Calculated properties

CaThF6 (Cmmm); PBEsol; formation energy -4.1 eV per atom
BaAl2O(BO3)2 (Cm); r²SCAN; bulk modulus 64 GPa
Be4WN4 (R3m); PBE; volume 8 Å³ per atom
Cs2PdBr2Cl3 (P4/mmm); HSEsol; volume 34 Å³ per atom
Mg3V2B10 (Cmmm); PBE; volume 9 Å³ per atom
Na5CoO2S (P4/mmm); r²SCAN; density 2.39 g/cm³; energy above competing phases 6 meV/atom; cohesive energy 3.34 eV/atom
TlAu3S2 (R-3m); r2SCAN+rVV10; formation energy -0.2 eV per atom
FePaO4 (I41md); r2SCAN+U; formation energy -2.9 eV per atom